Computed values

- Ni2Pb (P63/mmc): DFT (r2SCAN) density 12.24 g/cm³, energy above competing phases 275 meV/atom, cohesive energy 3.75 eV/atom, states at Fermi level 0.67 per eV per atom
- La8Zn7GeC8 (Cm): DFT (r2SCAN) (remark: the magnetic order is undecided) largest atomic moment 0.03 μB, magnetisation 0.02 T, size of the spin polarisation at Fermi level 12 %